First-principles data

With B3LYP-D4/C-PCM, we obtain for INT2 for aqueous H₃PO₄-assisted Si–N hydrolysis of the Si3N4 model cluster Si(NH₂)₃-NHSiH₃ (3 further explicit waters, etchant at 1 mol/L, associative path; at this point: adduct) a length of the new Si-O bond of 1.674 Å and a bond angle between the newly attached and departing groups of 119 degrees.
Calculations on the first intermediate in the cleavage of the Si–O bond of the SiO₂ cluster model Si(OH)₃-OSiH₃ by H₃PO₄ in aqueous solution (2 further explicit waters, etchant at 1 mol/L, associative path; at this point: adduct) with B3LYP-D4/C-PCM yield a Si–O(leaving group) distance of 1.710 Å.
Calculations on the first transition state in the aqueous cleavage of the Si-O bond of Si-OH at a corner of the cage Si4O6, whose other corners bear H (a cluster model of SiO2) by OH⁻ (3 further explicit waters, etchant at 1 mol/L, associative path; at this point: Si-O forms and 2 H transfers) with B3LYP-D4/C-PCM yield a Si–O(leaving group) distance of 1.607 Å, an imag. freq. (abs. value) of 157 cm⁻¹, a Si-O distance (forming bond) of 2.220 Å and a forming bond–leaving group bond angle of 84 degrees.
With B3LYP-D4/C-PCM, we obtain for the intermediate in the aqueous cleavage of the Si-O bond of Si(OH)2-O in the ring Si(OH)2O(SiH2O)2 (a cluster model of strained SiO2) by H2PO4⁻ (3 further explicit waters, etchant at 1 mol/L, associative path; at this point: adduct) a Si–O(leaving group) distance of 1.668 Å.